DFT results

Crystal, Space group, Functional, Cell volume per atom [Å^3/atom]
Re2S3Te, Pm, HSE06+D3(BJ), 19